Task: estimate the LAK ΔSCF on r2SCAN geometries result for an O atom (neighbours Zn at 1.91 Å (which has 4 O), In at 2.05 Å (5 O), In at 2.07 Å (6 O), Zn at 2.44 Å (4 O); 2.58 Å from the defect) at an O vacancy holding two H (charge 0; as two H on metals; the missing O was bonded to 2 In, 1 Ga and 1 Zn; nearest metals Ga at 2.1 Å, In at 2.2 Å, Zn at 2.3 Å, In at 2.5 Å and Zn at 3.2 Å) in InGaZnO₄ (amorphous) (remark: not checked against measurements; a learned potential made the glass).
Answer: O 1s binding energy relative to the average for oxygen in the defect-free film -0.81 eV

Q: What does r2SCAN ΔSCF on r2SCAN+rVV10 geometries give for an O atom (bonded to C and Hf; one of 4 alike) of intact adsorbed Hf(OiPr)4 on hydroxylated (0001) surface of α-Al₂O₃ with a bridging OH density of 15.3 nm⁻² (surface coverage 0.73 nm⁻²) (remark: not checked against measurements)?
A: The core-level O 1s binding-energy shift (relative to O bonded to C and Hf in gaseous Hf(OiPr)4) is -0.76 eV, the initial-state part of the O 1s shift (relative to O bonded to C and Hf in gaseous Hf(OiPr)4) is 0.02 eV and the final-state (screening) part of the O 1s shift (relative to O bonded to C and Hf in gaseous Hf(OiPr)4) is -0.78 eV.

Task: estimate the LAK ΔSCF on r2SCAN geometries result for an O atom (neighbours In at 2.09 Å (which has 4 O), In at 2.12 Å (5 O), In at 2.19 Å (6 O), Zn at 2.30 Å (5 O); 2.5 Å from the defect) at interstitial H (charge -1; as H on metal; nearest metals In at 2.0 Å, In at 2.0 Å, Zn at 2.8 Å, In at 2.9 Å and In at 3.8 Å) in amorphous In-Zn-O with In:Zn = 1:1 (remark: not checked against measurements; a learned potential made the glass; usually not the lowest form at this charge; without the cell's charged background, about 0.2 eV higher per unit of positive charge).
Answer: O 1s binding energy relative to the average for oxygen in the defect-free film -0.51 eV

Q: What does HSE06 ΔSCF give for an O atom (bonded to 2 Si at 1.63 Å with an angle of 130°; 5.0 Å from the defect's centre; 4.4 Å into the amorphous SiO2 from the interface at the Ga face (0001) of GaN) at an O vacancy (charge 0; 3.6 Å into the amorphous SiO2 from the interface at the Ga face (0001) of GaN) in a stack of SiO₂ on the polar planes of GaN (remark: atoms' shifts narrowly missed their lab check; one small model of the interface)?
A: The core-level shift (CLS) of O 1s from its mean binding energy inside the pristine (defect-free) amorphous SiO₂ is -0.21 eV.

Q: What does LAK ΔSCF on r2SCAN geometries give for an O atom (neighbours Zn at 1.98 Å (which has 4 O), In at 2.11 Å (5 O), Zn at 2.12 Å (5 O), In at 2.27 Å (6 O)) in non-crystalline In–Ga–Zn oxide with [In]:[Ga]:[Zn] = 2:2:1 (melt-quench model no. 4, without defects) (remark: not checked against measurements; a learned potential made the glass)?
A: The O 1s binding energy relative to the average for oxygen in the defect-free film is -0.76 eV.

Task: estimate the RPBE ΔSCF on r2SCAN+rVV10 geometries result for an O atom (bonded to C, and to Ta of the surface; accepting an H bond from O) of intact adsorbed acetylacetone (enol) on distorted, bare (100) slab of cubic TaN (surface coverage 0.65 nm⁻²) (remark: not checked against measurements; the thin slab distorts; the surface is metastable, as it has a lower form; the slab is probably too thin, so it may be 0.4 eV off; at best metastable, as a reacted form is lower).
Answer: core-level O 1s binding-energy shift (relative to O bonded to C in gaseous Hacac, after adding the adsorbate-free surface's work function) -2.22 eV

Task: estimate the r2SCAN ΔSCF result for an O atom (neighbours Ga at 1.82 Å (which has 4 O), Zn at 2.00 Å (4 O), Zn at 2.09 Å (5 O), Ga at 2.14 Å (5 O); 3.15 Å from the defect) at an O vacancy holding two H (charge 0; as two H on metals; the missing O was bonded to 2 Ga and 1 Zn; nearest metals Ga at 1.8 Å, Zn at 2.0 Å, Zn at 2.5 Å, Zn at 2.6 Å and Zn at 3.5 Å) in amorphous Ga-Zn-O with Ga:Zn = 1:2 (remark: not checked against measurements; a learned potential made the glass; includes a lasting rearrangement of the glass).
Answer: O 1s binding energy relative to the average for oxygen in the defect-free film 0.08 eV

Q: What does PBEsol ΔSCF on HSE06 geometries give for an O atom (bonded to 2 Al at 1.80 to 1.81 Å and 1 Ga at 2.05 Å; 1.5 Å from the defect's centre; 0.8 Å into the amorphous Al2O3 from the interface at the Ga face (0001) of GaN) at an O vacancy (charge +2; 0.8 Å into the amorphous Al2O3 from the interface at the Ga face (0001) of GaN) in a stack of Al₂O₃-covered GaN(0001) (remark: atoms' shifts narrowly missed their lab check; one small model of the interface; the glass has partly ordered; includes a wider rearrangement of the stack)?
A: The core-level shift (CLS) of O 1s from its mean binding energy inside the pristine (defect-free) amorphous Al₂O₃ is 0.66 eV, the O 1s ΔBE (initial-state part, ref. mean BE inside a-Al₂O₃ without the defect) is 1.39 eV and the core-hole relaxation contribution to the O 1s chemical shift vs. the defect-free a-Al₂O₃ interior average is -0.73 eV.